r2SCAN+rVV10 predicts that C13H19ClO3 (space group No. 4) has an energy above hull of 172 meV/atom, a cohesive energy of 4.54 eV/atom and a density of 1.43 g/cm³.

DFT (r2SCAN) predicts that Ag2SiS3 (space group No. 36) has an electron density of states mass of 0.26 m_e, an effective density of conduction states at 300 K of 3.3e+18 per cm³, a distance to the next conduction band of 0.91 eV, a hole mass of 1.0 m_e, a hole density of states mass of 1.9 m_e and an effective density of valence states at 300 K of 6.6e+19 per cm³.